Computed values

[r2SCAN+U+rVV10] NiTeI2 in No. 11: mh* along b = 0.24 m_e, hole effective mass at 9° from [10−1] = 1.5 m_e, m* of holes at 23° from the normal to (100) = 2.3 m_e
[r2SCAN meta-GGA] Ga2AuPd3 in No. 72: unscreened Drude plasma energy = 5.28 eV, unscreened plasma energy (minimum over polarisation directions) = 5.14 eV, Q_LSP (−ε′/ε″) at 633 nm = 0.35, total solar absorptance of an opaque surface = 40 %, daylight transmission at 10 nm thickness = 26 %, hyperbolic window width = 0.00 eV
[r2SCAN+rVV10] Bi4Ru in No. 125, 99Ru Mössbauer spectrum: Ru IS vs. Ru metal = -0.69 mm/s, nuclear quadrupole coupling constant of ruthenium = -0.23 mm/s, Ru-site Vzz = -3.00 ×10²¹ V/m², asymmetry parameter η of the Ru EFG tensor = 0.00
[r2SCAN meta-GGA] T′-phase CuSm2O4: effective mass of conduction electrons within the a–b plane = 0.56 m_e
[r2SCAN meta-GGA] AlCuKF6 in No. 62: valence-band separation Ev1 − Ev2 within the VBM spin channel = 0.00 eV
[r2SCAN+U] Bi2CuRuO6 in P21/c: volume = 12.6 Å3/atom
[r2SCAN+rVV10] Ru2TeSe3 in Pm: total solar absorptance of an opaque surface = 52 %, daylight transmission at 10 nm thickness = 25 %, hyperbolic window width = 0.00 eV, average imaginary part of the interband relative permittivity (800–2500 nm) = 15
[r2SCAN+rVV10] La2Se3 in No. 167: electron band mass = 1.40 m_e
[r2SCAN meta-GGA] Pt8Y2P in No. 38: shear modulus of elasticity = 62.0 GPa, elastic modulus = 167 GPa, lateral contraction ratio ν = 0.34, volumetric mass density = 14.9 g/cm^3, bulk modulus −V(∂P/∂V) = 177 GPa, universal anisotropy index A^U = 0.35
[r2SCAN+U] VTaCa2O6 in No. 2: single-crystal elastic constant C45 = -4.6 GPa, single-crystal elastic constant C46 = 1.6 GPa, single-crystal elastic constant C56 = 3.6 GPa
[r2SCAN meta-GGA] CaBiTiP3O12 in No. 161: single-crystal elastic constant C11 = 180 GPa, single-crystal elastic constant C12 = 80.5 GPa, single-crystal elastic constant C13 = 61.3 GPa, single-crystal elastic constant C33 = 133 GPa, single-crystal elastic constant C44 = 27.6 GPa, single-crystal elastic constant C14 = 15.5 GPa
[r2SCAN meta-GGA] monoclinic MoY2O6: VB1–VB2 splitting = 0.28 eV